Simulation summary

When LaGeNbO6 (P-31c) is calculated with MS2, the calculated smallest direct gap is 3.503 eV.